Simulation summary

We ran optB88-vdW on B2 RuSi (remark: doubtful) and found that its DOS within ~0.2 eV of E_F is 0.123 states/eV per atom.